Simulation summary

PET-MAD-S 1.6 (machine-learned potential) gives SrAl4 in I4/mmm (biaxial ε∥ = -1.5%, (110) plane) a strain energy of 3.821 meV/atom and a direction-averaged in-plane stress σip (positive for tension) of -1.838 GPa. r2SCAN meta-GGA gives Ti3Ta3C4N2 in P4mm (under +3.6% shear between [110] and [001]) an electronic DOS in a window of about ±0.4 eV centered on the Fermi energy of 0.343 states/eV per atom. r2SCAN meta-GGA predicts that Pb2Zr2N3I3 in Pmm2 (remark: doubtful: it includes the strain energy of another functional's geometry) has an E_f of -0.47 eV atom⁻¹. r2SCAN meta-GGA predicts that MgGaAlSe4 in I-4 (pressurized to 4 GPa) (remark: without LO-TO splitting) has a highest optical phonon frequency at Γ of 395 1/cm.